Within DFT-LDA, Heusler MnFe$_{2}$Ga (remark: not the ground state) is found to have a V/N of 10.7 Å³ per atom. ordered Rb$_{0.5}$Li$_{0.5}$Br (R$\bar{3}$m, no. 166) was studied in GW (G0W0@r2SCAN), where its calculated min. direct gap equals 6.749 eV. BaPt$_{3}$ (R$\bar{3}$m, no. 166) was studied in MACE-MPA-0 (machine-learned potential), where its V/N equals 25.1 Å³ per atom. Within optB88-vdW, SrZn$_{4}$Si$_{3}$ (P4/mmm, no. 123) is found to have a calculated band-gap energy of 0.00 eV.